DFT results

Compound & Space group & Case & Method & Remark & Result \\
\hline
Co & P6$_{3}$/mmc & freestanding 1.19-nm-thick (0001)-oriented thin film, 6-atomic-layer slab, ordered F adsorption on the top side at 9.6 × 10¹⁴ atoms/cm², conduction along [11$\bar{2}$0] at 300 K, site-projected within atomic spheres & GGA-PBEsol & - & share of the ballistic conductance (layer 6 from the top) 19.6 % \\
clean Mo(110) + 7.2 H/nm² & - & recoil ejection of Mo from the surface, Mo kicked along the outward surface normal with 8.211 eV, bonded by 10 Mo-Mo and 2 Mo-H bonds, 1.11 Å beneath the topmost atom, 0.84 nm² supercell, T = 0 K, single trajectory & r2SCAN molecular dynamics & - & gain in potential energy (at 139.39 fs) 7.19 eV; gain in potential energy (at 178.99 fs) 7.33 eV \\
bare Pt(111) surface & - & ordered monolayer of the thiol C10H5F17S (R-SH → RS* + ½ H2, R = 1H,1H,2H,2H-perfluorodecyl), Γ = 2.5 molecules nm⁻², 1/cell & BEEF-vdW on rev-vdW-DF2 geometries & not checked against measurements & reaction energy per molecule (from the uncoated surface and the gas, negative if favourable) -1.99 eV; work function of the uncoated surface 5.92 eV \\
HF$_{2}$⁻-mediated Si–O bond scission in the SiO$_{2}$ model cluster Si(OH)$_{2}$F-OSiH$_{3}$ in water & - & explicit solvation by 6 further H2O, 1 mol dm⁻³ etchant, associative mechanism as an alternative to the lowest route found & LC-ωPBE-D3(BJ)/SMD//B3LYP-D4 & this method missed its lab check & Gibbs energy barrier at 25 °C (largest rise from the reactants or any minimum reached first) 45.7 kJ/mol \\
near-interface N_O in an a-HfO$_{2}$/a-SiO$_{2}$ stack & - & d = 0.7 Å from interface 1 into a-HfO$_{2}$, first shell 1 Hf / 1 Si & HSE & one site in one model; this method missed its lab check; includes rebonding & mass-weighted displacement ΔQ between the charge states (+1/-1) 15.0 amu^½ Å \\
fluorinated (110) surface of rutile SnO$_{2}$ bearing 9.3 F atoms per nm² & - & reaction Sn* + 4 F* + 3 Zn(C2H5)2(g) → Sn vacancy + SnF(C2H5)3(g) + 3 ZnF(C2H5)(g) at a top Sn atom (originally bonded to 5 O and 1 F), surface unit cell of 1.29 nm² & r2SCAN+rVV10 & this method missed its lab check on which materials etch; sensitive to the slab's thickness & overall reaction energy per atom removed 4.23 eV \\
gas-phase abstraction Pt(CH3)2(cod) + Br → Pt(cyclo[CH2CH2CHCHCH2CHCHCH])(CH3)2 + HBr & - & cod: 1,5-cyclooctadiene & PW6B95-D3(BJ)//ωB97X-D3(BJ) & the same calculation in ωB97M-V missed its lab check on transition metals' reaction enthalpies & reaction enthalpy at 298 K 1.7 kJ/mol \\
gas-phase oxidative-addition pathway from RhCl₃ + HBr to RhHBrCl₃ & - & - & ωB97M-V//ωB97X-D3(BJ) & this method missed its lab check on activation energies; a ground state's spin is unsure & activation enthalpy at 298 K (from separated reactants, triplet path) 78.6 kJ/mol \\